Computed values

Compound; Space group; Method; Energy of formation [eV per atom]
AgHg2AlTe4; Pc, No. 7; r²SCAN+rVV10; -0.27